Calculated properties

| crystal | system | method | remark | min. E_seg, E(most stable segregation site) − E(most stable site in bulk Ru) [eV] |
|---|---|---|---|---|
| W at the (11-22)[1-100] symmetric tilt grain boundary in hcp Ru | 1.06 solute atoms per nm² | RPBE | the same calculation in r2SCAN missed its lab check | -0.15 |